Computed values

Compound; Space group; Functional; Formation enthalpy [eV per atom]
TlAgHg2F8; Pmmm; r2SCAN; -1.66